Computed values

[r²SCAN+rVV10] orthorhombic Ba2 Sb1 Se5 Sn1(132) (No. 36), Sn-terminated, with Se beneath and, on the other side, Se-terminated, with BaSb beneath: mean surface energy = 0.38 J/m², mean tensile surface stress averaged over directions = 0.4 N/m
[r2SCAN meta-GGA] In3AlO6 (R-3), (21-34) surface, ending in In2O3 over In2Al2O6: outer atoms move out from slab middle (O) = 0.00 Å, outer atoms move out from slab middle (In) = -0.31 Å